Calculated properties

Compound; Space group; System; Method; Remark; Depth of the highest filled level below the vacuum level (of the face with Mn) [eV]
aluminum nitride; P6_3mc, hexagonal; cleavage through a sheet of Mn on Al sites in the (10-10) plane, wurtzite phase, Mn areal density 1.62 nm⁻² (1 per 4 in-plane primitive cells), neutral supercell, cleavage plane between atomic layers separated by 1.79 Å, mixed Al/N termination on each side, Mn on the relaxed cleavage surface; DFT (r2SCAN); "may depend on the slab's thickness; may be a surface state"; 4.83